the (100) HfTiMo2Si4 surface (C2/m) (18.8 Å thin film) was studied in GGA-PBEsol, where its specific surface energy equals 2.5 J/m^2.
Sr substituting for Rb in cubic perovskite RbMgF3 (Pm-3m) (12.5% Sr) was studied in r²SCAN, where its calculated largest gap near EF equals 7.978 eV and its calculated energy of the lowest unoccupied state relative to the highest occupied state equals 0.000 eV.
Within PBE+D3(BJ), GeP (C2/m) is found to have a ΔHf of 0.0 eV atom⁻¹. In experiments on it, the formation enthalpy is -21 kJ/mol (298.15 K).
A two-dimensional crystal of 2H-WTe2 (4 layers thick) was studied in LDA (remark: doubtful), where its hole effective mass mh* harmonically averaged over directions equals 0.414 m_e.